Simulation summary

When K4TiSiS6 [Cm] is calculated with r2SCAN, the density is 2.09 g/cm3, the signed distance to the hull of all other phases (positive above) is 6 meV per atom and the E_coh is 3.99 eV/atom. We ran r2SCAN+rVV10 on CsAgP2 (cesium silver phosphide) [Pcca] and found that its density is 4.45 g/cm3, its signed distance to the hull of all other phases (positive above) is 134 meV per atom and its E_coh is 3.06 eV/atom. We ran r2SCAN on LiSbTe2 [R-3m] and found that its high-frequency dielectric constant is 17.24. When NbSiP [P4/nmm] is calculated with PBEsol, Reuss's bound at 300 K, the PBEsol Reuss bulk modulus KR at 300 K is 176 GPa. We ran PBEsol on intermetallic PdZn2Al [F-43m] and found that its density is 7.82 g/cm3 and its density of states at the Fermi energy is 0.20 per eV per atom. When Sr2(BH4)I3 [P3m1] (wavelength: 1064) is calculated with crystal optics for second-harmonic generation (r2SCAN's bands, shifted to HSE06's gap), the optical anisotropy Δn (1064 nm) is 0.050 and the shortest phase-matched second-harmonic wavelength is 474 nm. We ran r2SCAN+rVV10 on AgCdScI6 (silver cadmium scandium iodide) [P312] and found that its hole effective mass in the heaviest direction is 0.84 m_e, its splitting between the top two valence bands at the VBM is 0.48 eV, its smallest vertical gap to the next band up among states near the conduction band edge is 0.42 eV, its smallest separation ΔE_min to the next band for near-edge hole states is 0.23 eV, its heaviest directional mass among electrons and holes is 0.84 m_e and its maximum DOS mass md* of the two carrier types is 1.23 m_e. When RuRh2Be [P4/mmm] is calculated with r2SCAN, the absorption length at 30.4 nm (TDDFT) is 15.1 nm, the absorption length at 58.4 nm (TDDFT) is 4.6 nm, the reflectance at a wavelength of 30.4 nm from time-dependent density functional theory is 1.29 % and the reflectance at a wavelength of 58.4 nm from time-dependent density functional theory is 25.1 %. We ran PBE on ZrCuSnSb (zirconium copper tin antimonide) [P4/nmm] and found that its calculated E_gap is 0.0 eV. We ran r2SCAN on CsBi3O5 [R3m] (remark: without LO-TO splitting) and found that its maximum zone-center phonon frequency (no LO-TO splitting) is 530 cm^-1. When ordered Cs0.5K0.5NaTe [P4mm] is calculated with r2SCAN+rVV10, Reuss's bound at 300 K, the vdW-corrected r2SCAN Reuss bound on the bulk modulus at T = 300 K is 16.3 GPa. Experiment gives HfO2 (phase not stated) a cohesive energy of 7.815 eV per atom (heats of formation). Experiment gives HfO2 (tetragonal, P42/nmc) a density of 10 g/cm³. When anatase HfO2 (no spin) is calculated with r2SCAN, the density is 8.32 g/cm3 and the E_coh is 7.78 eV/atom.